First-principles data

HSE06 ΔSCF on r2SCAN+rVV10 geometries predicts that an N atom (bonded to 3 C; one of 2 alike) of intact adsorbed 1,3-dimethylimidazol-2-ylidene on amorphous HfO$_2$ with 6.7 OH groups/nm² (coverage 0.84 per nm²) (remark: not checked against measurements; one small patch, and a learned potential made the glass) has a core-level N 1s binding-energy shift (relative to N bonded to 3 C in gaseous IMe) of -0.09 eV.
ωB97M(2) with measured sublimation enthalpies and rev-vdW-DF2's formation energy of the solid gives the reaction TiBr4(g) + 7/2 [AlCl3]2(g) + 13/2 H2(g) → Al3Ti(s) + 4 AlBrCl2(g) + 13 HCl(g) (remark: the same calculation in ωB97M-V missed its lab check) a reaction enthalpy at 298 K of 16.66 eV.
harmonic transition-state theory on RPBE//rev-vdW-DF2 gives the reaction RhO(EtCp)* → RhO* + (EtCp)* on Rh(111) (remark: DFT didn't follow the whole path) a log10 of the forward rate constant in s⁻¹ (200 °C) of -4.3, a log10 of the forward rate constant in s⁻¹ (300 °C) of -1.4, a log10 of the forward rate constant in s⁻¹ (400 °C) of 0.6 and a log10 of the backward rate constant in s⁻¹ (300 °C, per site at unit coverages) of 5.8.
HSE06-D3(BJ)//r2SCAN+rVV10 gives the etch step (*CH2)SiF2(CH3) + HF(g) + NH3(g) → *CH3 + NH3(g) + SiF3(CH3)(g) (HF breaking the last Si-C back bond, with NH3 as the proton's relay) on α-cristobalite SiO$_2$(101) slab terminated by 4.9 single Si–OH groups per nm² of surface (1.63 nm² cell) (remark: not checked against measurements; a lower adsorbed state, with the proton already passed, may exist) a co-adsorption energy of both molecules before reaction (negative if bound) of -1.44 eV.
optB88-vdW//r2SCAN+rVV10 predicts that an inhibitor layer of pivalic acid (bound by tBuCOOH → C5H9O2* + ½ H2) on bare Ru(0001) (1.57 nm² cell) (remark: r2SCAN+rVV10 missed its lab check on layers' densities and losses) has a reaction energy per added molecule (from 3.8 to 4.4 per nm²) of 0.14 eV.
ωB97M-V//ωB97X-D3(BJ) predicts that the gas-phase dissociative electron attachment e⁻ + AsFBr2 → AsBr2⁻ + F (remark: not checked against measurements; a ground state's spin is unsure) has a thermochemical threshold energy at 0 K of 2.51 eV.
CCSD(T)//PBE0-D3(BJ) gives the gas-phase reaction ReO3(OiPr) → ReO3(OH) + propene (remark: not checked against measurements) an activation enthalpy at 298 K (one step) of 189.2 kJ/mol.
optB88-vdW//r2SCAN+rVV10 predicts that the reaction Cl* + Si2H6 → SiH3* + SiH3Cl on Cl/Si(100)-(2×1) at one Cl per dimer atom (1.18 nm² cell) (remark: not checked against measurements; the gaseous product is hardly bound there) has a reaction energy (from the separated reactants to the adsorbed products) of -0.25 eV.
r2SCAN gives an ordered alloy with Ca on 1 of 8 Al sites in AlN (No. 186) (wurtzite structure, neutral Al7CaN8 cell of symmetry Cm, in tension along [0001], other stresses relaxed) (remark: the cell distorts with no load, and only one orientation of that was followed) a transverse strain (perpendicular to the load and to [-12-10], at 12.2% tensile strain) of -1.8 %, a transverse strain (perpendicular to the load and to [-12-10], at 12.5% tensile strain) of -1.8 % and a transverse strain (perpendicular to the load and to [-12-10], at 12.8% tensile strain) of -1.8 %.
r2SCAN predicts that the Σ11 (110) twist grain boundary in bcc Mo has a shortest Mo-Mo distance of 2.58 Å.
r2SCAN + Landauer transport predicts that the Σ11 (113)[1-10] symmetric tilt grain boundary in bcc W (remark: this method missed its lab check) has a specific resistance of 1.34 fΩ m², a mean electron reflection probability of 53.5 % and a Landauer conductance per area of 0.3984 ×10¹⁵ S/m².
PBEsol ΔSCF on r2SCAN+rVV10 geometries gives a surface Ru atom (bonded to H, 6 Al and 4 Ru, and to Si of the adsorbate; 0.2 Å above the adsorbate-free surface's top heavy atom) beside reacted SiH(NMe2)3 (split into C6H18N3Si (on Ru) and H (on Ru)) on clean (110) surface of RuAl (coverage 1.00 per nm²) (remark: its lab check passed, but had no case like this; other products may be lower) a core-level Ru 3d5/2 binding-energy shift (relative to the substrate's own line) of 0.26 eV.
r2SCAN+rVV10 gives the etch step (*N)2SiF2 + COF2(g) → (*N)SiF3 + *N(COF) (COF2 breaking the Si-N back bond; once the site has reacted with 1 HF; the site also has a dative bond to *NH2) on β-Si$_3$N$_4$(0001) surface with 6.0 NH$_2$ groups and 6.0 NH groups per nm² (1.50 nm² cell) (remark: charges from the smooth valence density) a total Bader charge of the atoms that came from the gas (at the transition state) of -0.47 e and a total Bader charge of the atoms that came from the gas (with the products adsorbed) of -0.64 e.
transition-state theory on optB88-vdW//r2SCAN+rVV10 gives the reaction O-H* + MoOCl4 → O-MoOCl3* + HCl at a full inhibitor layer of (dimethylamino)trimethylsilane (bound by SiMe3(NMe2) + H* → SiC3H9* + C2H7N; 2.7 per nm²), less one molecule per cell, on amorphous Al$_2$O$_3$ with 7.2 OH/nm² (1.11 nm² cell, gas at 10 Pa) (remark: not checked against measurements; one patch of a glass that a learned potential made; the slab has a lower form; with estimated vibrations) a log10 of the net rate per site in s⁻¹, ignoring competing reactions (250 °C) of 4.2, a log10 of the net rate per site in s⁻¹, ignoring competing reactions (400 °C) of 4.1 and a log10 of the net rate per site in s⁻¹, ignoring competing reactions (550 °C) of 4.0.
RPBE on r2SCAN+rVV10 geometries gives a shorted capacitor of wurtzite GaN (0001) between Ti-ended TiC(111) electrodes (8 cation planes thick, rock-salt TiC strained to fit the film, abrupt single-domain model) (remark: the same calculation in HSE06 missed its lab check; a band edge is near the Fermi level in r2SCAN+rVV10, so carriers may spill into the film; in GaN, electron barriers came out too high and hole barriers too low) an electron barrier (interface that the polarization points away from) of -0.06 eV, an electron barrier (interface that the polarization points toward) of 0.78 eV, a hole barrier (interface that the polarization points away from) of 2.07 eV and a hole barrier (interface that the polarization points toward) of 1.23 eV.
scalar-relativistic r2SCAN predicts that an isolated pair of neutral Si and In atoms (lowest electronic state found, positive if the In end is positive) has a dipole moment (0.6 Å apart) of 3.08 D, a dipole moment (0.7 Å apart) of 1.06 D, a dipole moment (0.8 Å apart) of 1.58 D, a dipole moment (0.9 Å apart) of 1.03 D, a dipole moment (1 Å apart) of -0.12 D and a dipole moment (1.1 Å apart) of 0.05 D.
B3LYP-D4/C-PCM with 12 explicit outer waters gives Ga(C$_3$H$_4$N$_2$)(OH)(H$_2$O)$_4$²⁺ (aq) (octahedral, singlet, ligand bound by 1 ring N, protonated at ring N; ligand, in any protonation state: pyrazole) a mean bond length from Ga to the ligand's ring N of 2.050 Å, a mean bond length from Ga to hydroxide of 1.906 Å, a mean bond length from Ga to water of 2.045 Å, a number of hydrogen bonds donated to the outer waters of 10 and a number of hydrogen bonds accepted from the outer waters of 4.
r2SCAN+rVV10//rev-vdW-DF2 predicts that adsorbed NO on Ni(111) (remark: the same calculation in rev-vdW-DF2 missed its lab check on binding energies) has a harmonic free energy of adsorption at 10 Pa (200 °C) of -1.32 eV, a harmonic free energy of adsorption at 10 Pa (300 °C) of -1.07 eV and a harmonic free energy of adsorption at 10 Pa (400 °C) of -0.82 eV.
r2SCAN predicts that the Ge_2Si≡Ge• defect near the interface of SiO$_2$ on unstrained Si$_{0.25}$Ge$_{0.75}$(001) (0.5 Å into the Si0.25Ge0.75 from interface 2, total charge +1, reaction: Ge-H + H on an anion → bare Ge + H2) (remark: one path at one site in one model; the same calculation in HSE06 missed its lab check) has a forward barrier of 0.51 eV, a reverse barrier of 0.33 eV and a reaction energy (final less initial state) of 0.18 eV.
LDA gives Ba-doped tetragonal (P42/nmc) Hf$_{0.5}$Zr$_{0.5}$O$_2$ with Ba on 6.25% of cation sites and compensating vacancies on 3.12% of O sites (stress-free, one quasi-random Hf15Zr15Ba2O62 cell) (remark: the same calculation in r2SCAN+rVV10 missed its lab check; the tetragonal cell is distorted, and is tetragonal only on average) an energy relative to the polar Pca21 phase of -14.8 meV per formula unit.
optB88-vdW//rev-vdW-DF2 predicts that P2(a) → 2 P(a) on MoSi$_2$(112) (tetragonal, Si termination) (remark: the same calculation in rev-vdW-DF2 missed its lab check; the surface itself rearranges) has an activation barrier from the adsorbed reactant of 0.39 eV.
r2SCAN predicts that Cr$_\text{i}$ diffusion in HfZrO$_4$ (No. 7) (an ordered alloy, path: the lowest for long-range travel along one line, charge +3) (remark: a rival form or path lies close; the supercell may bias an open shell's anisotropy; not checked against measurements) has a lowest principal value of the saddle's elastic dipole less the ground state's orientation average (positive if it expands the crystal) of -12.0 eV, a middle principal value of the saddle's elastic dipole less the ground state's orientation average (positive if it expands the crystal) of -9.8 eV and a highest principal value of the saddle's elastic dipole less the ground state's orientation average (positive if it expands the crystal) of 8.3 eV.
PBEsol gives monoclinic (P21/c) HfO2 with B on 12.5% of the cation sites and compensating vacancies on 3.12% of the O sites (stress-free, one quasi-random Hf28B4O62 cell) a mean static permittivity (at fixed strain) of 16.2, a lowest principal static permittivity (at fixed strain) of 14.1, a middle principal static permittivity (at fixed strain) of 16.5 and a highest principal static permittivity (at fixed strain) of 17.8.
r2SCAN-D4//ωB97X-D3(BJ) gives gaseous HfOI (name: iodooxohafnium) (remark: not checked against measurements) a vertical ionization energy of 7.56 eV, an adiabatic ionization energy of 7.49 eV and an adiabatic electron affinity of 1.70 eV.
r2SCAN predicts that a near-interfacial Si atom occupying one C site in a stack of SiO$_2$ on the polar planes of 4H-SiC (3.0 Å into the 4H-SiC from interface 2, the C face, (000-1), of 4H-SiC against SiO2, at a site bonded to 4 Si, Fermi level at the VBM of 4H-SiC, against Si and graphite) (remark: one site in one model; not checked against measurements) has a formation energy (charge +1) of 3.21 eV, a formation energy (charge 0) of 3.33 eV, a formation energy (charge -1) of 6.22 eV and a formation energy (charge -2) of 8.84 eV.
rev-vdW-DF2 gives adsorbed HCO on the Ru/Si-terminated (110) surface of CsCl-type RuSi a shortest bond from adsorbate C to surface Ru of 2.01 Å, a shortest bond from adsorbate O to surface Ru of 2.23 Å, a C-H bond length within the adsorbate of 1.11 Å and a C-O bond length within the adsorbate of 1.25 Å.
ωB97M-V/SMD//B3LYP-D4 gives the aqueous cleavage of the Si-O bond of Si(OH)3-OB(OH)2 (a cluster model of borosilicate glass) by HF (3 further explicit waters, etchant at 1 mol/L, associative path) (remark: this method missed its lab check) an electronic energy of the product complex relative to the separated reactants of -68.2 kJ/mol.
CCSD(T)//ωB97X-D3(BJ) gives cleavage of the CoCl–Cl bond in gas-phase CoCl$_2$ (remark: not checked against measurements; spin-contaminated) a bond dissociation energy at 0 K of 4.43 eV.
optB88-vdW//rev-vdW-DF2 gives SiF$_2$ adsorbed on the Co/Si-terminated CoSi$_2$(110) surface (remark: the same calculation in rev-vdW-DF2 missed its lab check) an adsorption energy (negative if bound) of -1.90 eV and a formation energy (against HF(g), SiH4(g) and H2(g)) of -3.09 eV.
LDA predicts that the Ruddlesden-Popper phase Ba$_3$Zr$_2$O$_7$ (stress-free) (remark: not checked against measurements) has an energy relative to 2 perovskite BaZrO3 + 1 rock-salt BaO of -188.8 meV per formula unit.
r2SCAN+rVV10 gives hexafluorobutadiene adsorbed on bare Cu(111) (coverage 1.14 per nm², intact) a deformation energy of the surface of 0.15 eV, a deformation energy of the adsorbate of 2.80 eV, an interaction energy of the deformed adsorbate and surface of -3.63 eV and a nonlocal dispersion term of the adsorption energy of -0.62 eV.
rev-vdW-DF2 gives Ta(NH)I$_4$* → Ta(HI)NI$_3$* on the N-terminated ε-TaN(10$\bar{1}$1) surface (remark: this method puts whole depositions too far uphill) a reaction energy (each species adsorbed separately) of 2.20 eV.